Ba3Zn3AsP2H3 (R3, #146); r2SCAN+D3(BJ) (remark: doubtful: it includes the strain energy of another functional's geometry); E_form -0.87 eV atom⁻¹
MgY2Cu (P4/mmm); MACE-MPA-0 (machine-learned potential); E_form -0.16 eV atom⁻¹
Cu2SnCl6 (R-3, #148); LDA; E_form -0.93 eV atom⁻¹
PtSnSe (Pca21, #29); r²SCAN; E_form -0.64 eV atom⁻¹
NiSn (Cmcm); PBEsol; E_form -0.23 eV atom⁻¹; vs experiment: NiSn (phase not stated): formation enthalpy -62.7 kJ/mol (298 K)
NaPtPS2O2 (Ima2); PBEsol; E_form -1.07 eV atom⁻¹
magnesium ditantalate (MgTa2O6) (C2/m, #12); vdW-DF2; E_form -3.21 eV atom⁻¹
Cs2SrCdCl6 (Fm-3m, #225); r2SCAN+D4; E_form -2.25 eV atom⁻¹
LaPtCu2 (R3m, #160); r2SCAN+rVV10; E_form -0.51 eV atom⁻¹
cinnabar (HgS) (P3221); RPA@r2SCAN (remark: doubtful: it includes the strain energy of another functional's geometry); E_form -0.27 eV atom⁻¹; vs experiment: formation enthalpy -0.301 eV/atom (α)
Ir3Pb2Al (P4/mmm, #123); r2SCAN-L; E_form 0.05 eV atom⁻¹
SrHf2Pt2 (I4/mmm); HSE06 (remark: doubtful: it includes the strain energy of another functional's geometry); E_form -0.90 eV atom⁻¹